First-principles data

amorphous Al2O3 with 7.2 OH per nm², Mo(CO)6 adsorbed on a full inhibitor layer of methanesulfonic acid (bound by MeSO3H + OH* → CH3SO3* + H2O; 3.6 per nm²), less one molecule per cell,, 1.11 nm² cell by r2SCAN+rVV10 (remark: one patch of a glass that a learned potential made; the slab has a lower form) → shortest distance from the molecule's O to the surface's Al 2.96 Å, height of the precursor's Mo above the undisturbed layer's top heavy atom 0.6 Å, net Bader charge of the adsorbed molecule -0.03 e